Computed values

Ag3Al4 (#160)
functional: DFT-r2SCAN
⟨q_Bader⟩(Ag): -0.48 e
⟨q_Bader⟩(Al): 0.36 e

CaBi2O5 (#63)
functional: DFT-r2SCAN
per-atom electron population of the occupied Bi(6s) states: 1.4
occupied Bi 6s band center relative to the Fermi level: -9.15 eV
per-atom electron population of the occupied Bi(6p) states: 1.2
occupied Bi 6p band center relative to the Fermi level: -4.79 eV
per-atom electron population of the occupied O(2p) states: 5.0
occupied O 2p band center relative to the Fermi level: -3.23 eV

SrAg4Bi2 (#166)
functional: DFT-r2SCAN
wavelength at the reflectance minimum: 440 nm
reflectance at the dip: 46 %

LaAgO2 (#194)
functional: DFT-r2SCAN
computed hydrostatic deformation potential of the lowest direct gap (dE/d ln V): -3.91 eV
bulk modulus: 98.4 GPa